Calculated properties

Within r2SCAN+rVV10, Mg$_{5}$Zn(NO$_{3}$)(OH)$_{7}$F$_{4}$ (space group P2$_{1}$) is found to have a calculated band-gap energy of 2.61 eV.
The (103) surface of KAu4Ga6 (space group I4/mmm) was studied in r2SCAN, where its E$_{surf}$ equals 0.65 J/m².
Within HSEsol, AgNiCoO$_{4}$ (space group Pna2$_{1}$) is found to have a magnetic moment per atom of 0.00 μ_B/atom.
Within PBEsol, ScIn$_{4}$S$_{6}$ (space group C2/m) is found to have a modulus of rigidity (G) of 24 GPa and a Young modulus of 63 GPa.